r2SCAN+rVV10 gives HfO$_{2}$ in the tetragonal P42/nmc structure with Cd replacing 9.38% of the cations, charge-balanced by vacancies on 4.69% of the O sites (unstressed, disorder represented by a single Hf$_{29}$Cd$_{3}$O$_{61}$ quasirandom cell) (remark: the tetragonal cell is distorted, and is tetragonal only on average) an effective coordination number (ECN) of Cd of 5.6, a mean bond length of cadmium atoms of 2.282 angstrom, an effective coordination number (ECN) of Hf of 6.6, a mean bond length of hafnium atoms of 2.131 angstrom, an effective coordination number (ECN) of O of 3.4 and a mean bond length of oxygen atoms of 2.140 angstrom.